Computed values

Task: estimate the ωB97X-D3(BJ) result for the saddle point for the gas-phase MoO2Cl2 + CH3SH → MoO2(CH3S)Cl + HCl protonolysis reaction (reaction path with 2S+1 = 1).
Answer: r(H–Cl) for the bond being formed 1.44 Å and Mayer bond order of the developing hydrogen–chlorine bond 0.61

Task: estimate the ωB97X-D3(BJ) result for the prereaction complex for gas-phase formation of Al(PH2)Cl2 and HCl from AlCl3 and PH3 by protonolysis (spin-zero state).
Answer: H-Cl internuclear distance for the bond formed in going from reactants to products 3.89 Å and Mayer bond order for the hydrogen–chlorine bond established in the course of the reaction 0.00